Simulation summary

At the GGA-PBEsol level, TiSi (titanium monosilicide) (space group Cmmm) shows a mean atomic volume of 14 Å³ per atom.
At the PET-MAD-S 1.6 (machine-learned potential) level, CdSrSbF (space group P4/nmm) (remark: without LO-TO splitting) shows an ω_max(Γ) of 243 cm-1.